DFT results

| formula | system | functional | remark | O K-edge absorption intensity at the top of peak 1 of 4 (as a cross section) [Mb] | O K-edge absorption cross section at the 2nd of 4 peaks [Mb] | peak absorption cross section σ_peak at the oxygen K edge (3rd peak out of 4) [Mb] | O K-edge absorption cross section at the 4th of 4 peaks [Mb] |
|---|---|---|---|---|---|---|---|
| amorphous oxide of In and Ga in the atomic ratio 1:1 | O atom (neighbours In at 2.09 Å (which has 5 O), In at 2.10 Å (6 O), In at 2.16 Å (5 O)), defect-free quenched configuration #5, spectral broadening 1 eV, measured ZnO peak used as the energy calibration standard | r2SCAN with half a core hole | not checked against measurements; a learned potential made the glass | 1.05 | 0.70 | 0.80 | 0.47 |